DFT results

Crystal  Space group  Theory  Lowest polar vibration [cm⁻¹]
NiTi2O5  Cmcm  derived from displacements and Berry phases for the dielectric response (r²SCAN+U)  184
FeNbO4  C2/m  derived from displacements and Berry phases for the dielectric response (r²SCAN+U)  159
LaO(O$_3$)  #31  derived from displacements and Berry phases for the dielectric response (r²SCAN+rVV10)  87